Calculated properties

compound & symmetry & method & density of states effective mass for electrons [mₑ] & effective density of states at the conduction band edge at 300 K [per cm³] & gap to the next-higher conduction band [eV] & mh [mₑ] & valence-band density-of-states effective mass [mₑ] & effective density of states at the valence band edge at 300 K [per cm³] \\
\hline
barium peroxide & No. 15 & r2SCAN meta-GGA & 1.4 & 4.1e+19 & 0.66 & 2.6 & 10 & 8e+20 \\
Mg2HgZn2Se5 & I-4m2 & r2SCAN+rVV10 & 0.16 & 1.5e+18 & 1.63 & 0.94 & 2.6 & 1.1e+20 \\